First-principles data

* HCOOH* → HCOO* + H* on Mo(321) precovered with 9.0 CO/nm², 1.11 nm² cell: RPBE//rev-vdW-DF2 (remark: the layer has a lower arrangement that the search missed; the search may have missed a lower arrangement of the layer; any barrier to entering the layer is left out) energy of the transition state relative to the gas-phase reactant 1.02 eV
* the reaction Al(CH3)2Cl* → Al(CH3)Cl* + CH3* on Al-terminated θ-CuAl2(001) precovered with 3.8 (Cp) per nm², 1.83 nm² cell: rev-vdW-DF2 (remark: this method missed its lab check on clean surfaces' barriers; the barrier may be far too high, as the path may not begin at the reactant's lowest pose; the layer rearranges into a higher form than its reference, and a lower one may exist; the search may have missed a lower arrangement of the layer) energy of the transition state relative to the gas-phase reactant 0.67 eV
* the reaction H2* → 2 H* on Rh(211) precovered with 2.2 hfac per nm², 1.78 nm² cell, hfac: hexafluoroacetylacetonate: RPBE//rev-vdW-DF2 (remark: the search may have missed a lower arrangement of the layer; any barrier to entering the layer is left out) energy of the transition state relative to the gas-phase reactant 0.15 eV
* the reaction Ti(N(CH3)2)2Cl2* → Ti(CH3NCH2)(N(CH3)2)Cl2* + H* on Si-terminated C54-TiSi2(111) precovered with 5.1 I per nm², 1.36 nm² cell: RPBE//rev-vdW-DF2 energy of the transition state relative to the gas-phase reactant 1.95 eV